Calculated properties

MACE-MPA-0 (machine-learned potential) predicts that a Cd-on-Au substitution (Cd(Au)) in Au1 Ba2 La1 (space group P4mm, No. 99) (substitution level 1/8) has a substitution energy of 0.96 eV. r²SCAN+SOC gives Pb substituting for Bi in ZrPd6Bi (space group P4/mmm) (1 in 4) (remark: doubtful: it includes the strain energy of another functional's geometry) a substitution energy of -0.60 eV. DFT (PBEsol) gives a Mn-on-Si substitution (Mn(Si)) in ordered Ge0.75Si0.25 (space group R-3, No. 148) (substitution level 1/16) a substitution energy of 0.64 eV. PET-OMAD-S (machine-learned potential) gives a Pb-on-In substitution (Pb(In)) in Au1 C2 In1 Ti4 (space group P-6m2, No. 187) (substitution level 1/4) a substitution energy of 0.33 eV.